DFT results

zircon-type ZrSiO$_4$, $\mathrm{P_{Si}}$–$\mathrm{F_{O}}$ pair, in its lowest form at each charge
functional: hybrid DFT (HSE06)
remark: not checked against measurements
change in defect formation energy at -1.5% volumetric strain under hydrostatic deformation, charge state 0: 45 meV
change in defect formation energy at +1.5% volumetric strain under hydrostatic deformation, charge state 0: -52 meV
E$_{form}$(ε$_{biax}$ = -2%) − E$_{form}$(ε$_{biax}$ = 0), (001) plane, q = 0: -29 meV
E$_{form}$(ε$_{biax}$ = +2%) − E$_{form}$(ε$_{biax}$ = 0), (001) plane, q = 0: 8 meV
formation energy at -1% strain under [100] uniaxial stress relative to the unstrained crystal, charge state 0, energetically most favourable orientation: -19 meV
formation energy at +1% strain under [100] uniaxial stress relative to the unstrained crystal, charge state 0, energetically most favourable orientation: -15 meV

quartz (SiO$_2$) in P3$_2$21, $\mathrm{Au_{Si}}$ center, in its lowest form at each charge
functional: hybrid DFT (HSE06)
remark: the supercell may bias an open shell's anisotropy; depends on the cell's size; not checked against measurements
change in defect formation energy at -1.5% volumetric strain under hydrostatic deformation, charge state 0: 89 meV
change in defect formation energy at +1.5% volumetric strain under hydrostatic deformation, charge state 0: -79 meV
E$_{form}$(ε$_{biax}$ = -2%) − E$_{form}$(ε$_{biax}$ = 0), (001) plane, q = 0: 138 meV
E$_{form}$(ε$_{biax}$ = +2%) − E$_{form}$(ε$_{biax}$ = 0), (001) plane, q = 0: -83 meV
formation energy at -1% strain under [100] uniaxial stress relative to the unstrained crystal, charge state 0, energetically most favourable orientation: -23 meV
formation energy at +1% strain under [100] uniaxial stress relative to the unstrained crystal, charge state 0, energetically most favourable orientation: -63 meV

monoclinic ZrO$_2$, $\mathrm{O_{i}}$–$\mathrm{Ti_{Zr}}$ pair, in its lowest form at each charge
functional: hybrid DFT (HSE06)
remark: the supercell may bias an open shell's anisotropy; not checked against measurements
change in defect formation energy at -1.5% volumetric strain under hydrostatic deformation, charge state +1, Fermi level at the VBM: 36 meV
change in defect formation energy at +1.5% volumetric strain under hydrostatic deformation, charge state +1, Fermi level at the VBM: -32 meV
formation enthalpy change of the defect in charge state +1 with -2% equibiaxial strain in the (001) plane, Fermi energy at the valence-band edge: -229 meV
formation enthalpy change of the defect in charge state +1 with +2% equibiaxial strain in the (001) plane, Fermi energy at the valence-band edge: 127 meV
ΔE^f (q = +1, E$_F$ = E$_v$, σ ∥ [100], ε = -1%): -6 meV
ΔE^f (q = +1, E$_F$ = E$_v$, σ ∥ [100], ε = +1%): 14 meV

polar orthorhombic HfO$_2$ in Pca2$_1$, $\mathrm{Sc_{Hf}}$–$\mathrm{Mg_{Hf}}$ pair, in its lowest form at each charge
functional: hybrid DFT (HSE06)
remark: the pair may not be bound; not checked against measurements
change in defect formation energy at -1.5% volumetric strain under hydrostatic deformation, charge state -3, Fermi level at the VBM: 90 meV
change in defect formation energy at +1.5% volumetric strain under hydrostatic deformation, charge state -3, Fermi level at the VBM: -92 meV
formation enthalpy change of the defect in charge state -3 with -2% equibiaxial strain in the (001) plane, Fermi energy at the valence-band edge: -20 meV
formation enthalpy change of the defect in charge state -3 with +2% equibiaxial strain in the (001) plane, Fermi energy at the valence-band edge: -123 meV
ΔE^f (q = -3, E$_F$ = E$_v$, σ ∥ [100], ε = -1%): -46 meV
ΔE^f (q = -3, E$_F$ = E$_v$, σ ∥ [100], ε = +1%): 33 meV

cubic BAs, $\mathrm{As_{B}}$–$\mathrm{As_{B}}$ pair, in its lowest form at each charge
functional: hybrid DFT (HSE06)
remark: the spin is unsure; the pair may not be bound; not checked against measurements
change in defect formation energy at -1.5% volumetric strain under hydrostatic deformation, charge state +2, Fermi level at the VBM: 481 meV
change in defect formation energy at +1.5% volumetric strain under hydrostatic deformation, charge state +2, Fermi level at the VBM: -468 meV
formation energy shift for q = +2 at E$_F$ = E$_V$ under -2% in-plane biaxial strain on (001), energetically preferred orientation: 1046 meV
formation energy shift for q = +2 at E$_F$ = E$_V$ under +2% in-plane biaxial strain on (001), energetically preferred orientation: -648 meV
E$_{form}$(ε = -1%) − E$_{form}$(ε = 0), uniaxial σ ∥ [110], q = +2, E$_F$ = E$_V$, lowest-energy orientation: 332 meV
E$_{form}$(ε = +1%) − E$_{form}$(ε = 0), uniaxial σ ∥ [110], q = +2, E$_F$ = E$_V$, lowest-energy orientation: -188 meV

4H-SiC in P6$_3$mc, $\mathrm{Be_{Si}}$–$\mathrm{B_{Si}}$ pair, in its lowest form at each charge
functional: hybrid DFT (HSE06)
remark: not checked against measurements
change in defect formation energy at -1.5% volumetric strain under hydrostatic deformation, charge state -1, Fermi level at the VBM: -132 meV
change in defect formation energy at +1.5% volumetric strain under hydrostatic deformation, charge state -1, Fermi level at the VBM: 120 meV
formation enthalpy change of the defect in charge state -1 with -2% equibiaxial strain in the (001) plane, Fermi energy at the valence-band edge: -497 meV
formation enthalpy change of the defect in charge state -1 with +2% equibiaxial strain in the (001) plane, Fermi energy at the valence-band edge: 174 meV
E$_{form}$(ε = -1%) − E$_{form}$(ε = 0), uniaxial σ ∥ [100], q = -1, E$_F$ = E$_V$, lowest-energy orientation: -183 meV
E$_{form}$(ε = +1%) − E$_{form}$(ε = 0), uniaxial σ ∥ [100], q = -1, E$_F$ = E$_V$, lowest-energy orientation: -18 meV

β-Si$_3$N$_4$ in P6$_3$/m, $\mathrm{Hf_{Si}}$–$\mathrm{C_{Si}}$ pair, in its lowest form at each charge
functional: hybrid DFT (HSE06)
remark: the supercell may bias an open shell's anisotropy; not checked against measurements
change in defect formation energy at -1.5% volumetric strain under hydrostatic deformation, charge state -1, Fermi level at the VBM: 144 meV
change in defect formation energy at +1.5% volumetric strain under hydrostatic deformation, charge state -1, Fermi level at the VBM: -151 meV
formation enthalpy change of the defect in charge state -1 with -2% equibiaxial strain in the (001) plane, Fermi energy at the valence-band edge: 466 meV
formation enthalpy change of the defect in charge state -1 with +2% equibiaxial strain in the (001) plane, Fermi energy at the valence-band edge: -616 meV
E$_{form}$(ε = -1%) − E$_{form}$(ε = 0), uniaxial σ ∥ [100], q = -1, E$_F$ = E$_V$, lowest-energy orientation: -63 meV
E$_{form}$(ε = +1%) − E$_{form}$(ε = 0), uniaxial σ ∥ [100], q = -1, E$_F$ = E$_V$, lowest-energy orientation: -295 meV

cubic ZnSe, $\mathrm{v_{Se}}$–$\mathrm{In_{Zn}}$ pair, in its lowest form at each charge
functional: hybrid DFT (HSE06)
remark: not checked against measurements
change in defect formation energy at -1.5% volumetric strain under hydrostatic deformation, charge state +1, Fermi level at the VBM: 34 meV
change in defect formation energy at +1.5% volumetric strain under hydrostatic deformation, charge state +1, Fermi level at the VBM: -51 meV
formation energy shift for q = +1 at E$_F$ = E$_V$ under +2% in-plane biaxial strain on (001), energetically preferred orientation: 20 meV
E$_{form}$(ε = +1%) − E$_{form}$(ε = 0), uniaxial σ ∥ [110], q = +1, E$_F$ = E$_V$, lowest-energy orientation: 2 meV